Ir2Tm (#227)
functional: DFT (r2SCAN)
PDOS(E_F) of thulium 5d orbitals per eV per atom of Tm: 0.43
PDOS(E_F) of iridium 5d orbitals per eV per atom of Ir: 0.53